r2SCAN ΔSCF on r2SCAN+rVV10 geometries predicts that a surface Ta atom (bonded to 10 Ta, and to N of the adsorbate; 0.1 Å above the adsorbate-free surface's top heavy atom; one of 2 alike) beside the adsorbed product of the step N2H4 → NHNH2* + H* (N2H4 dissociates at a bond to H) on bare Ta(110) surface (surface coverage 0.81 nm⁻²) (remark: the product may have lower forms) has a core-level Ta 4f7/2 binding energy (from the Fermi level, calibrated to one measured line) of 22.03 eV, a core-level Ta 4f7/2 binding-energy shift (relative to the substrate's own line) of 0.46 eV, an initial-state part of the Ta 4f7/2 shift (relative to the substrate's own line) of 0.56 eV and a final-state (screening) part of the Ta 4f7/2 shift (relative to the substrate's own line) of -0.10 eV.

r²SCAN gives the Cu_i–C_O center in α-Al2O3 (q = -1) (remark: such values missed their lab check) an initial-state O 1s binding-energy shift from the perfect crystal (mean over 2 atoms 2.4 Å from the defect's centre) of -0.45 eV, an initial-state O 1s binding-energy shift from the perfect crystal (mean over 2 atoms 2.5 Å from the defect's centre) of -0.53 eV, an initial-state O 1s binding-energy shift from the perfect crystal (one atom 2.8 Å from the defect's centre) of -0.77 eV, an initial-state O 1s binding-energy shift from the perfect crystal (one atom 2.9 Å from the defect's centre) of -0.91 eV, an initial-state O 1s binding-energy shift from the perfect crystal (one atom 3.1 Å from the defect's centre) of 0.08 eV and an initial-state O 1s binding-energy shift from the perfect crystal (one atom 3.4 Å from the defect's centre) of -0.89 eV.

r²SCAN predicts that SiC (#216) (sheared along [001] on (110), cell otherwise free to relax) has a volume change (at 1.4% shear strain) of 0.0 %, a volume change (at 3.5% shear strain) of 0.1 %, a volume change (at 7% shear strain) of 0.2 %, a volume change (at 10.5% shear strain) of 0.5 %, a volume change (at 14% shear strain) of 1.0 % and a volume change (at 17.5% shear strain) of 1.7 %.

harmonic transition-state theory on optB88-vdW//rev-vdW-DF2 predicts that the reaction Si2Cl6* → 2 SiCl3* on Ni/Si-terminated NiSi(111) precovered with 7.8 Ni per nm² (1.16 nm² cell) (remark: the same calculation in rev-vdW-DF2 missed its lab check on clean surfaces' barriers; an adsorbed state may be short-lived; the path may rise further; only an estimate, as no saddle converged; may be too fast, as any rise to the separated fragments isn't counted) has a log10 of the forward rate constant in s⁻¹ (200 °C) of 12.5, a log10 of the forward rate constant in s⁻¹ (300 °C) of 12.4 and a log10 of the forward rate constant in s⁻¹ (400 °C) of 12.4.

PBE0-D3(BJ)/SMD//B3LYP-D4 with no outer waters predicts that the aqueous conversion of [Ce(C2HO4)(H2O)8]³⁺ (capped square antiprismatic, singlet, ligand bound by 1 carboxyl O, protonated at carboxyl O) to [Ce(C2HO4)(H2O)6]³⁺ (square antiprismatic, singlet, ligand bound by 2 carboxyl O, protonated at carboxyl O) (balanced by liquid water; ligand, in any protonation state: oxalate) (remark: not checked against measurements) has a standard Gibbs energy change at 25 °C of -18.6 kJ/mol.

HISS gives Cu on Sn's site in rutile SnO2 (P42/mnm) (net spin 4 μB at charge +1 and 3 μB at charge 0, in a metastable form at charge 0) (remark: the spin is unsure) a mass-weighted displacement ΔQ between the charge states (+1/0) of 3.21 amu^½ Å and a largest displacement of an atom between the charge states (+1/0) of 0.19 Å.

PBEsol on HSE06 geometries predicts that Co_Al in w-AlN (charge +1, spin 5/2, about C3v symmetry, nucleus: Co with 4 N at 1.90 Å, part of the defect and with the most spin) (remark: transition-metal guests' couplings missed their lab check; the orbital term is left out, and may be large) has an isotropic ⁵⁹Co hyperfine coupling a of -88.0 MHz and an axial ⁵⁹Co hyperfine coupling b (A∥ = a + 2b) of 0.61 MHz.

HSE06 on r2SCAN geometries gives a Ga atom (bonded to 4 O; 3.74 Å from the defect) at an O vacancy (charge +2; the missing O was bonded to 2 Ga and 1 Zn; nearest metals Ga at 1.9 Å, Ga at 2.0 Å, Zn at 2.0 Å, Zn at 3.2 Å and Ga at 3.3 Å) in amorphous ternary oxide containing gallium and zinc in a mole ratio of 2 to 1 (remark: such values missed their lab check; a learned potential made the glass; includes a lasting rearrangement of the glass) a quadrupole coupling C_Q of ⁷¹Ga of 12.6 MHz.

DD-PBE0 on HSE06 geometries predicts that La on Hf's site next to a vacancy of O in HfSiO4 (I41/amd) (charge -2, spin 1/2, about Cs symmetry, nucleus: Hf with 8 O at 2.09 to 2.35 Å, 3.54 Å from the atom with the most spin) has a net spin on the atom (in its Voronoi cell) of 0.001 electrons.

HISS gives an interstitial O2 molecule in amorphous In-Zn oxide (In:Zn = 1:1) (at a site beside a void where it rests at charge 0 as a triplet O2 molecule, with O bonded to In at 2.58 Å, and O bonded to Zn at 2.19 Å, Fermi level at the conduction band minimum, against O2 gas) (remark: a learned potential made the glass; not checked against measurements, and a related check on crystals missed; without dispersion; one site in one model; includes a lasting rearrangement of the glass) a formation energy (charge -1) of 0.44 eV.

transition-state theory on r2SCAN+rVV10 gives one H2 molecule in amorphous phase of In2O3 (at one cell's bottleneck, in a ring of 4 In and 4 O atoms, centred 1.81 Å from the nearest atom of the undisturbed glass, closest contact H to O 1.89 Å) (remark: not checked against measurements; a learned potential made the glass; bonds of the glass change; for the intact gas, which may also react with the glass; uncertain by an order of magnitude or more; a real film may be far more permeable) a log10 of the permeability in mol/(m s Pa) (that cell's, dilute gas, 25 °C) of -42.6, a log10 of the permeability in mol/(m s Pa) (that cell's, dilute gas, 200 °C) of -31.9 and a log10 of the permeability in mol/(m s Pa) (that cell's, dilute gas, 400 °C) of -26.5.

HSE predicts that the Li_Ga–In_Ga center in beta-Ga2O3 (charge -1, spin 1/2, on the Ga site with 4 O at a mean 1.84 Å and the Ga site with 6 O at a mean 2.00 Å, about C1 symmetry, nucleus: Ga with 6 O at 1.92 to 2.07 Å, 1.98 Å from the atom with the most spin) has a net spin on the atom (in its Voronoi cell) of -0.007 electrons, a net s spin on the atom (in its PAW sphere) of -0.004 electrons and a net p spin on the atom (in its PAW sphere) of -0.007 electrons.

BEEF-vdW on rescaled rev-vdW-DF2 geometries predicts that F penetration into Al-terminated θ-CuAl2(001) (weakest-bound F_ads of 7 per cell (9.6 atoms nm⁻²), starting in the first 2.15 Å below the surface and ending 2.15–5 Å below it, both at minimum-energy sites, coadsorbates staying on the surface) (remark: not checked against measurements; the layer reconstructs the surface, and other reconstructions may be lower; a whole plane shifted sideways, so it may depend on the slab's size; metastable, as a structure with a displaced host atom lies lower; a lower minimum on the outer side makes the barrier from there higher; the saddle leads to a state with a displaced host atom) has an overall barrier (without zero-point energy) of 0.59 eV.

PBEsol on HSE06 geometries gives N on O's site next to N on O's site in MgO (Fm-3m) (charge +2, spin 1, about D2h symmetry, nucleus: Mg with 5 O at 2.03 to 2.11 Å and 1 N at 2.34 Å, 2.34 Å from the atom with the most spin, mean of 4 alike) (remark: the isotropic part lacks core polarization) an isotropic ²⁵Mg hyperfine coupling a of -3.18 MHz and an axial ²⁵Mg hyperfine coupling b (A∥ = a + 2b) of -0.54 MHz.

rev-vdW-DF2 predicts that the reaction Ru(Me-amd)2(CO)2* → Ru(Me-amd)(CO)2* + Me-amd* on Ru(0001) precovered with 5.0 O per nm² (1.59 nm² cell, Me-amd: N,N'-dimethylacetamidinate) (remark: this method missed its lab check on clean surfaces' barriers) has an activation barrier from the adsorbed reactant of 0.49 eV and an energy of the transition state relative to the gas-phase reactant of -3.34 eV.

TASK predicts that Al on Zr's site near the interface of amorphous ZrO2 on amorphous Al2O3 (4.7 Å into the amorphous ZrO2 from interface 1, at a site bonded to 6 O) (remark: one site in one model; the glass itself may hold the carrier; involves a charge at which the stack's own anions bond to each other; not converged with the cell's size; the same calculation in HSE06 missed its lab check) has a transition level above valence band of amorphous ZrO2 (+1/-1) of 0.26 eV.

ωB97X-D3(BJ) gives the product complex of the gas-phase protolysis PtF5I + HI → PtF4I2 + HF (triplet) a H-F distance (bond that the reaction forms) of 1.00 Å and a H-F Mayer bond order (bond that the reaction forms) of 0.77.

r2SCAN on r2SCAN+rVV10 geometries gives an isolated slab with 6 metal-atom layers built from bulk P21/c ZrO2 in the (-111) orientation (no adsorbates, 1 Ce_Zr per 44 Å² supercell, dopants in the mid-film layers) (remark: not checked against measurements) a solution energy (taking up fluorite CeO2 and giving off monoclinic ZrO2) of 0.843 eV per Ce and a magnitude of the change on doping in the vacuum-level step of 0.06 eV.

rev-vdW-DF2 on r2SCAN+rVV10 geometries predicts that the reaction Si-C + HCl → Si-Cl + H-C of one molecule with one Si-C bond in amorphous SiOCN containing 11 atomic percent hydrogen (modeled as Si40O40N18C10H14) (1.98 Å bond selected for a low-energy activated complex, first shell of 3 O and 1 C for the attacked Si, 2 H and 2 Si for the leaving C, Si–C–neighbor angles 101°, 102°, 140°) (remark: barely checked against measurements; the glass is a bond-switching model; probably about 0.2 eV too low, to judge by coupled cluster on molecules; includes a lasting rearrangement of the glass; a higher saddle may lie on the way) has a transition-state energy (relative to the free gas and the empty glass) of 1.12 eV.

LAK on r2SCAN geometries predicts that an O atom (bonded to 2 Ga and 2 Zn; 3.78 Å from the defect) at interstitial H (charge +1; as a hydroxyl; nearest metals Ga at 2.3 Å, Zn at 2.4 Å, Zn at 2.4 Å, Ga at 2.7 Å and Ga at 3.0 Å) in amorphous phase of In-Ga-Zn-O with 1:4:1 cation stoichiometry (remark: such values missed their lab check; a learned potential made the glass) has a quadrupole coupling C_Q of ¹⁷O of 2.94 MHz.

r²SCAN gives a Zn atom (bonded to 4 O; 3.99 Å from the defect) at interstitial H (charge -1; as H on metal; nearest metals Zn at 1.7 Å, Zn at 2.0 Å, In at 2.0 Å, In at 2.8 Å and Zn at 3.3 Å) in amorphous ternary oxide containing indium and zinc in a mole ratio of 1 to 2 (remark: not checked against measurements; a learned potential made the glass; it may ionize in a larger cell; usually not the lowest form at this charge; without the cell's charged background, about 0.2 eV higher per unit of positive charge; with the core hole its sign may differ) an initial-state Zn 1s binding-energy shift (relative to its element's mean in the defect-free film) of 0.09 eV and an initial-state Zn 1s binding-energy shift (relative to the same atom without the defect) of -0.15 eV.

CCSD(T)//ωB97X-D3(BJ) predicts that the polar dissociation of an isolated C2F5CH2OH molecule by electron impact to isomerized CF3CFCH2OH⁺ and F⁻ (parent molecule: 2,2,3,3,3-pentafluoro-1-propanol) (remark: not checked against measurements) has a thermochemical threshold energy at 0 K of 10.02 eV.

HSE predicts that Si_i in Ga7AlAs8 (#216) (chemically ordered alloy) (remark: a further charge may be stable; a charge may not be stable; a lower state may be missing; the guest may have taken a host atom's site; this method missed its lab check) has a highest stable charge of 4 e.

rev-vdW-DF2 gives Si_Ta in ε-TaN(10-11) (N termination, site depth 0.9 Å) a distance from Si to the nearest Ta of 2.60 Å.

PBEsol on HSE06 geometries predicts that a Ga dangling bond (backed by three N) (charge +1; 1.1 Å into the Al0.25Ga0.75N from the interface at the metal face (0001) of Al0.25Ga0.75N; nearest its centre are Ga at 0.0 Å, N at 1.9 Å and N at 1.9 Å) in a stack of Si3N4 on the polar planes of Al0.25Ga0.75N (remark: atoms' shifts narrowly missed their lab check; one small model of the interface) has an initial-state Ga 2p binding-energy shift caused by the defect (one atom 0.0 Å from the defect's centre) of 1.22 eV, an initial-state N 1s binding-energy shift caused by the defect (one atom 1.9 Å from the defect's centre, the 3rd highest in value of 3 sorts there) of 0.69 eV, an initial-state N 1s binding-energy shift caused by the defect (one atom 1.9 Å from the defect's centre, the 2nd highest in value of 3 sorts there) of 0.76 eV, an initial-state N 1s binding-energy shift caused by the defect (one atom 1.9 Å from the defect's centre, the highest in value of 3 sorts there) of 0.87 eV, an initial-state N 1s binding-energy shift caused by the defect (one atom 2.6 Å from the defect's centre) of 0.64 eV and an initial-state Al 2p binding-energy shift caused by the defect (one atom 2.8 Å from the defect's centre) of 0.46 eV.

HSE06 on r2SCAN+rVV10 geometries predicts that polar orthorhombic (Pca21) HfO2 with Er on 6.25% of the cation sites and compensating vacancies on 1.56% of the O sites ((111) film at -2% biaxial strain, one quasi-random Hf30Er2O63 cell, uniform polarization reversal with oxygen crossing the cation planes, through Pbcm) (remark: not checked against measurements) has a switching barrier of 177.3 meV per formula unit.

r2SCAN+rVV10 gives an Ni-site S substitution at the coincidence interface joining Pnma NiSi(010) to two-layer graphene (substituting for Ni 1.3 Å from the interface plane, one solute atom per 1.13 nm², matched at 4:21 surface cells, rotated by 12.6°, graphene strained by 2.4% and 1%) (remark: not checked against measurements; an idealized interface, with no sites tried inside the graphene) a segregation energy from a substitutional site in bulk NiSi (negative if bound) of -3.80 eV.

rev-vdW-DF2 predicts that the reaction W(CH3)6* → W(CH2)(CH3)5* + H* on Si-terminated tetragonal WSi2(112) precovered with 18.5 W per nm² (1.24 nm² cell) (remark: this method missed its lab check on clean surfaces' barriers; the layer is metastable; only an estimate, as no saddle converged; the clean surface's value is doubtful; further bonds break past the saddle; it binds differently on the clean surface) has an energy of the transition state less that on the clean surface, both relative to the gas of -4.80 eV.

r2SCAN+rVV10 gives the band of the bend of OH bonded to Si (mixed with the Si-O stretch of OH bonded to Si; motion of the slab's own bonds; the 3rd highest in wavenumber of 3 such; 2 modes per cell) at the reacting site before the step Hf-O-H* + HfCl4 → Hf-O-HfCl3* + HCl (earlier: HfCl4 binds at O-H and loses Cl as HCl, then H2O replaces the grafted group's Cl with OH, releasing HCl (three times)) on hydroxylated α-cristobalite SiO2(101) (single silanols, 4.9 OH/nm²) (1.6 nm² per periodic cell) a share of the named motion in the band of 52 %.

DD-r2SCAN gives As on Si's site next to interstitial N in diamond cubic Si (Fd-3m) (net spin 1 μB at charge +1 and 0 μB at charge 0) (remark: one charge is never the lowest (negative U); from an extrapolated curve; such barriers missed their lab check, and real ones can be far lower) a Marcus capture barrier (electron capture at charge +1) of 0.34 eV and a Marcus capture barrier (hole capture at charge 0) of 0.05 eV.

r²SCAN gives the Ge_Y–F_O center in cubic Y2O3 (#206) (lowest formation energy configuration for each q) (remark: the supercell may bias an open shell's anisotropy; not checked against measurements) a lowest principal value of the elastic dipole (positive if it expands the crystal) (charge -1, Fermi level at the valence band top) of 2.6 eV, a middle principal value of the elastic dipole (positive if it expands the crystal) (charge -1, Fermi level at the valence band top) of 8.1 eV and a highest principal value of the elastic dipole (positive if it expands the crystal) (charge -1, Fermi level at the valence band top) of 9.6 eV.

r²SCAN predicts that InAs (F-43m) (in compression along [110], other stresses relaxed) has a strain energy (at 12% compressive strain) of 121.8 meV/atom.